Simulation summary

compound, symmetry, case, theory, "near-Fermi-level density of states (DOS, window half-width ≈ 0.4 eV) [states/eV per atom]"
Nb2V3Al, "R-3m, rhombohedral", -, vdW-DF2, 1.196
Mg2Sc6CO, Fm-3m, -, PBEsol, 0.939
MgScPtCu, F-43m, "neutral Pt vacancy, 32-atom cell", HSE06, 0.484
D022 NbAl3, "I4/mmm, tetragonal", "Pd substituting for Al (site 1 of 2), 1 in 27", PBEsol, 0.335
La3Pt2NiZn3, P-62m, "neutral Pt interstitial, 27-atom cell", PBEsol, 0.609
TaIrCu4, "F-43m, cubic", "neutral Ta-on-Ir antisite, 24-atom cell", MS2, 0.624
β-RhBi2, -, -, PBEsol, 0.347
RuIr6Ga, "P4/mmm, tetragonal", "Ge substituting for Ga, 1 in 4", PBEsol, 0.687